Simulation summary

* Ni4PtZn3 [Pmma]: r2SCAN net moment 0.06 μB per atom